the Σ9 (111)/(-1-15)[1-10] asymmetric tilt grain boundary in fluorite NiSi2 was studied in DFT (r2SCAN) (remark: not checked against measurements; a lower structure may exist), where its work of separation, W_sep equals 2.19 J/m^2.
Ruthenium incorporated on the silicon sublattice (Ru_Si) in 3C-SiC (most stable geometry for each charge state) was studied in DFT (r2SCAN) (remark: not checked against measurements), where its lowest principal elastic dipole moment at charge +1 and E_F = E_v (positive sign: defect expands the lattice) equals 6.0 eV, its intermediate principal value of the elastic dipole tensor (positive = expansive) for charge state +1, Fermi level at the VBM equals 6.0 eV and its highest principal component of the elastic dipole tensor, P_max (charge state +1, Fermi level at the valence band maximum, positive for expansion of the host) equals 7.6 eV.
substitutional Hf at a top-layer Al site of the Al-terminated RuAl(100) surface was studied in rev-vdW-DF2, where its height of the hafnium atom over the uppermost atoms of the pristine surface equals 0.23 Å, its off-site displacement of Hf equals 0.23 Å, its Hf–Ru nearest-neighbour distance equals 2.56 Å, its Hf–Al nearest-neighbour distance equals 3.02 Å, its atoms-in-molecules (AIM) charge of hafnium equals 1.17 e and its maximal displacement magnitude among host atoms equals 0.07 Å.
Within RPBE on rescaled r²SCAN geometries, a free-standing 1.15 nm thick (111) film of Ta (Im-3m) (12 atomic layers) (remark: functionals differ widely on its moments) is found to have a maximum atomic magnetic moment of 0.00 μ_B.
HF adsorbed on Mo/N-terminated β-Mo2N(001) was studied in rev-vdW-DF2 (remark: this method missed its lab check on binding energies), where its harmonic Gibbs free energy of adsorption at 10 Pa and 200 °C equals 0.50 eV, its harmonic Gibbs free energy of adsorption at 10 Pa and 300 °C equals 0.70 eV and its harmonic Gibbs free energy of adsorption at 10 Pa and 400 °C equals 0.91 eV.
the acid dissociation [BF2(OH)(H2O)] ⇌ [BF2(OH)2]⁻ + H⁺ in water was studied in ωB97M-V/SMD//B3LYP-D4 with no outer waters and a literature proton hydration energy (remark: this method missed its lab check; the method's mean absolute error on like measurements is 4.1 log units), where its ionisation constant pKa at 25 °C equals -2.1 and its standard-state reaction Gibbs free energy (25 °C) equals -12.1 kJ/mol.
Within transition-state theory on ωB97M-V//r²SCAN+rVV10, the reaction aniline → aniline* (which only swaps a proton with the surface) on a-HfO2 with an OH site density of 6.7 sites/nm² (1.19 nm² surface unit cell, gas-phase pressure of 10 Pa) (remark: r2SCAN+rVV10 missed its lab check on sticking probabilities; one patch of a glass that a learned potential made; the saddle may be that of another motion; the step only swaps a proton, and leaves the molecule whole; with estimated vibrations) is found to have an Arrhenius activation energy of the reaction from the adsorbed state at 250 °C of 1.17 eV, a log k (base 10, k in s⁻¹) for the surface reaction from the adsorbed state at 250 °C of 1.8 and a log10 of the one-way (forward) rate per site in s⁻¹ at 250 °C, with no reverse reaction of 1.0.
MoCl5* + B* -> MoCl4* + BCl* on Mo (110) was studied in r²SCAN+rVV10//rev-vdW-DF2 (remark: the same calculation in rev-vdW-DF2 missed its lab check; a lower path, on which other bonds change too, may exist; only an estimate, as no saddle converged), where its E_TS − E_IS, with the reactants adsorbed separately as the initial state equals 0.86 eV.
an isolated pair of neutral Na and Rb atoms (lowest electronic state found, head-on collision, by centre-of-mass energy) was studied in scalar-relativistic LDA (remark: not checked against measurements), where its internuclear separation at closest approach for E = 1000 eV equals 0.4714 Å and its internuclear separation at closest approach for E = 3000 eV equals 0.3083 Å.
The reaction HfCl4 → HfCl3* + Cl* at a full inhibitor layer of butylphosphonic acid (bound by BuPO3H2 → PC4H10O3* + ½ H2; 5.4 per nm²), less one molecule per cell, on clean (111) facet of Cu (slab cell with a surface area of 1.48 nm²) was studied in rev-vdW-DF2//r²SCAN+rVV10 (remark: not checked against measurements; from a constrained structure, not a true saddle; the inhibitors move aside, over an unknown barrier; the reference layer relaxed to a lower form; the top may be a constrained point on the way into the layer), where its ΔE‡ relative to the separated reactants equals 0.64 eV and its TS energy on the inhibited surface relative to that on the uninhibited surface, each at its best site equals 1.28 eV.
Within DD-PBE0 on r²SCAN geometries, an added Rb atom in organosilicate glass (SiCOH), methyl-to-silicon ratio 2:3 (E_F at midgap) (remark: not checked against measurements; the glass is a bond-switching model) is found to have an equilibrium charge state of 1 e.
The band of the O-H stretch of OH bonded to Si (2 modes per cell) on a-SiO2 terminated by OH at an areal density of 4.1 nm⁻² (A_cell = 1.5 nm²) was studied in rev-vdW-DF2 (remark: such values missed their lab check in r2SCAN+rVV10; one small patch, and a learned potential made the glass), where its intensity-weighted band center in the harmonic approximation equals 3716 1/cm.